| Formula | Symmetry | Theory | Remark | Result |
|---|---|---|---|---|
| CuVS2 | P-3m1 | MACE-MPA-0 (machine-learned potential) | not the ground state | bulk modulus 76 GPa |
| zirconium lead oxide ZrPb2O | Cmmm | PBEsol | - | density of states within about 0.2 eV of the Fermi level 0.624 states/eV per atom |